1. a-InGaZnO₄ at a low density of 5.53 g/cm³, O atom (bonded to 1 In, 1 Ga and 1 Zn; 2.96 Å from the defect) at interstitial H (charge -1; as H on metal; nearest metals Zn at 1.7 Å, In at 1.9 Å, Ga at 3.1 Å, Ga at 3.4 Å and Zn at 3.4 Å): LAK on r²SCAN geometries (remark: such values missed their lab check; a learned potential made the glass; usually not the lowest form at this charge) C_Q(¹⁷O) 5.02 MHz
2. non-crystalline In-Zn oxide of metal composition In:Zn = 1:2, O atom (bonded to 1 In and 3 Zn; 3.77 Å from the defect) at an O vacancy (charge 0; the missing O was bonded to 1 In and 3 Zn; nearest metals In at 1.9 Å, Zn at 2.0 Å, Zn at 2.5 Å, Zn at 2.6 Å and Zn at 3.3 Å): HSE06 on r²SCAN geometries (remark: such values missed their lab check; a learned potential made the glass; the structure isn't a minimum in HSE06; includes a lasting rearrangement of the glass) C_Q(¹⁷O) 2.47 MHz
3. non-crystalline In–Ga–Zn oxide with [In]:[Ga]:[Zn] = 2:2:1, O atom (bonded to 1 In and 2 Ga; 2.76 Å from the defect) at interstitial H (charge -1; as H on metal; nearest metals In at 1.9 Å, In at 2.0 Å, In at 2.8 Å, In at 3.1 Å and In at 3.4 Å): r²SCAN (remark: such values missed their lab check; a learned potential made the glass; usually not the lowest form at this charge) C_Q(¹⁷O) 4.86 MHz, electric field gradient asymmetry parameter 0.18
4. non-crystalline In–Ga–Zn oxide with [In]:[Ga]:[Zn] = 3:1:1, O atom (bonded to 3 In; to 3 In and 1 Zn without the defect; 3.12 Å from the defect) at an O vacancy (charge 0; the missing O was bonded to 2 In and 1 Zn; nearest metals In at 1.3 Å, In at 2.2 Å, Zn at 2.8 Å, Ga at 3.2 Å and In at 3.5 Å): HSE06 on r²SCAN geometries (remark: such values missed their lab check; a learned potential made the glass; includes a lasting rearrangement of the glass) C_Q(¹⁷O) 4.20 MHz
5. non-crystalline In–Ga–Zn oxide with [In]:[Ga]:[Zn] = 3:1:2, O atom (bonded to 1 In, 1 Ga and 1 Zn at 1.85 to 2.08 Å) (the lower in coupling of 2 such), defect-free, quenched sample 6: HSE06 on r²SCAN geometries (remark: such values missed their lab check; a learned potential made the glass) C_Q(¹⁷O) 4.18 MHz
6. non-crystalline In–Ga–Zn oxide with [In]:[Ga]:[Zn] = 1:4:1, O atom (bonded to 2 In and 1 Ga at 1.83 to 2.09 Å), defect-free, quenched sample 2: r²SCAN (remark: such values missed their lab check; a learned potential made the glass) C_Q(¹⁷O) 5.28 MHz, electric field gradient asymmetry parameter 0.33
7. non-crystalline In-Ga oxide of metal composition In:Ga = 1:2, O atom (bonded to 2 In and 1 Ga; 3.94 Å from the defect) at interstitial H (charge +1; as a hydroxyl; nearest metals Ga at 2.3 Å, In at 2.5 Å, In at 2.5 Å, Ga at 2.7 Å and Ga at 2.9 Å): HSE06 on r²SCAN geometries (remark: such values missed their lab check; a learned potential made the glass) C_Q(¹⁷O) 4.76 MHz
8. non-crystalline In–Ga–Zn oxide with [In]:[Ga]:[Zn] = 2:3:1, O atom (bonded to 1 In and 1 Ga at 1.79 to 2.06 Å), defect-free, quenched sample 2: HSE06 on r²SCAN geometries (remark: such values missed their lab check; a learned potential made the glass; the sign means little, as η is near 1) C_Q(¹⁷O) -5.92 MHz
9. amorphous Ga-Zn oxide (Ga:Zn = 5:1), O atom (bonded to 3 Ga; 3.37 Å from the defect) at interstitial H (charge +1; as a hydroxyl; nearest metals Ga at 2.5 Å, Ga at 2.5 Å, Zn at 2.5 Å, Zn at 2.5 Å and Ga at 2.6 Å): HSE06 on r²SCAN geometries (remark: such values missed their lab check; a learned potential made the glass; includes a lasting rearrangement of the glass) C_Q(¹⁷O) 3.30 MHz
10. non-crystalline In–Ga–Zn oxide with [In]:[Ga]:[Zn] = 4:2:3, O atom (bonded to 1 In and 2 Ga; 2.92 Å from the defect) at interstitial H (charge +1; as a hydroxyl; nearest metals Zn at 2.5 Å, In at 2.6 Å, Ga at 2.6 Å, In at 3.3 Å and Ga at 3.4 Å): HSE06 on r²SCAN geometries (remark: such values missed their lab check; a learned potential made the glass; includes a lasting rearrangement of the glass) C_Q(¹⁷O) 5.23 MHz
11. non-crystalline In–Ga–Zn oxide with [In]:[Ga]:[Zn] = 5:1:3, O atom (bonded to 2 In and 3 Zn; 3.15 Å from the defect) at interstitial H (charge -1; as H on metal; nearest metals Zn at 1.7 Å, In at 1.9 Å, In at 2.9 Å, Zn at 3.1 Å and In at 3.5 Å): HSE06 on r²SCAN geometries (remark: such values missed their lab check; a learned potential made the glass; usually not the lowest form at this charge; includes a lasting rearrangement of the glass) C_Q(¹⁷O) 1.87 MHz
12. non-crystalline In-Ga oxide of metal composition In:Ga = 1:5, O atom (bonded to 3 Ga; 3.42 Å from the defect) at interstitial H (charge -1; as a hydroxyl; nearest metals Ga at 2.6 Å, Ga at 2.6 Å, In at 2.8 Å, Ga at 3.1 Å and Ga at 3.1 Å): r²SCAN (remark: such values missed their lab check; a learned potential made the glass; metals trap two of the electrons, and in HSE06 such forms are almost never as stable as charge +1) C_Q(¹⁷O) 5.07 MHz, electric field gradient asymmetry parameter 0.44
13. non-crystalline In–Ga–Zn oxide with [In]:[Ga]:[Zn] = 2:1:1, O atom (bonded to 3 In and 1 Ga at 1.94 to 2.27 Å), defect-free, quenched sample 6: LAK on r²SCAN geometries (remark: such values missed their lab check; a learned potential made the glass) C_Q(¹⁷O) -2.27 MHz
14. amorphous In-Ga-Zn oxide (In:Ga:Zn = 2:1:3), O atom (neighbours Ga at 1.93 Å (which has 4 O), Zn at 2.02 Å (3 O), Zn at 2.13 Å (4 O), In at 2.14 Å (5 O); 2.79 Å from the defect) at an O vacancy holding one H (charge +1; as H on metal; the missing O was bonded to 1 In, 1 Ga and 2 Zn; nearest metals Ga at 1.8 Å, Zn at 2.0 Å, Zn at 2.4 Å, In at 2.6 Å and Zn at 3.5 Å): HSE06 on r²SCAN geometries (remark: such values missed their lab check; a learned potential made the glass) C_Q(¹⁷O) 4.57 MHz, electric field gradient asymmetry parameter 0.89
15. amorphous In-Ga-Zn oxide (In:Ga:Zn = 4:1:1), O atom (bonded to 3 In and 1 Ga; 3.32 Å from the defect) at an O vacancy holding one H (charge -1; as H on metal; the missing O was bonded to 2 In and 2 Ga; nearest metals Ga at 1.8 Å, Ga at 2.2 Å, In at 2.3 Å, In at 2.3 Å and Ga at 3.4 Å): LAK on r²SCAN geometries (remark: such values missed their lab check; a learned potential made the glass; the structure isn't a minimum in HSE06; it may ionize in a larger cell; metals trap two of the electrons, and in HSE06 such forms are almost never as stable as charge +1) C_Q(¹⁷O) -1.98 MHz
16. non-crystalline In–Ga–Zn oxide with [In]:[Ga]:[Zn] = 1:3:2, O atom (bonded to 1 In, 1 Ga and 1 Zn at 1.87 to 2.12 Å), defect-free, quenched sample 1: HSE06 on r²SCAN geometries (remark: such values missed their lab check; a learned potential made the glass) C_Q(¹⁷O) 4.47 MHz